compound, symmetry, case, method, result
Co3Pd, Pm-3m, "(111) surface, 6.2 Å film", PBEsol+DMFT, largest lasting moment of a d shell in the paramagnet 1.568 μB; largest instantaneous moment of a d shell 1.870 μB; mass enhancement of the quasiparticles 5.201
V3MnGa2C2, P3m1, -, PBEsol+DMFT, largest lasting moment of a d shell in the paramagnet 1.588 μB; largest instantaneous moment of a d shell 2.445 μB
Na2NiH4, I4/mmm, -, PBEsol+DMFT, largest lasting moment of a d shell in the paramagnet 0.107 μB; largest instantaneous moment of a d shell 0.971 μB
AlTiTaO6, P42nm, "(100) face, 6.9-Å-thick slab", PBEsol+DMFT, largest lasting moment of a d shell in the paramagnet 0.000 μB; largest instantaneous moment of a d shell 1.187 μB
Ag2MnSnS4, I-42m, "Co_Ag defect, substitution level 1/8", PBEsol+DMFT, largest lasting moment of a d shell in the paramagnet 4.759 μB; largest instantaneous moment of a d shell 4.785 μB
MnGaGe, I4/mmm, "(100) face, 7.8-Å-thick slab", PBEsol+DMFT, largest lasting moment of a d shell in the paramagnet 3.410 μB; largest instantaneous moment of a d shell 3.575 μB
V2SnO6, P-31m, "neutral Sn_i defect, 27 atoms per supercell", PBEsol+DMFT, largest lasting moment of a d shell in the paramagnet 1.346 μB; largest instantaneous moment of a d shell 1.859 μB
Fe2NiGa, F-43m, -, PBEsol+DMFT, largest lasting moment of a d shell in the paramagnet 2.418 μB; largest instantaneous moment of a d shell 2.671 μB